Simulation summary

When rhombohedral As2 Ba1 O8 V2 [R$\bar{3}$] is calculated with DFT (r2SCAN), the maximum local spin moment is 2.490 Bohr magnetons. When hexagonal Fe6 Mg1 P4 [P$\bar{6}$m2] is calculated with DFT (PBE), the maximum local spin moment is 0.000 Bohr magnetons. We ran DFT (r2SCAN) on orthorhombic F7 K1 Mn3 [Imma] and found that its maximum local spin moment is 4.620 Bohr magnetons. When cubic Cs2 F6 Fe1 Tl1 [Fm$\bar{3}$m] is calculated with WC, the maximum local spin moment is 4.036 Bohr magnetons. When monoclinic Ag1 Mn3 O6 [Cc] is calculated with DFT (r2SCAN), the maximum local spin moment is 3.740 Bohr magnetons. When orthorhombic Ba1 O7 V3 [Pmmn] is calculated with DFT (r2SCAN), the maximum local spin moment is 1.040 Bohr magnetons. We ran SCAN on trigonal Cs1 Mo2 O8 V1 [P$\bar{3}$m1] and found that its maximum local spin moment is 1.681 Bohr magnetons. We ran DFT (r2SCAN) on monoclinic ordered Ba$_{0.75}$Ca$_{0.25}$MnF$_{4}$ [Cm] and found that its maximum local spin moment is 4.620 Bohr magnetons.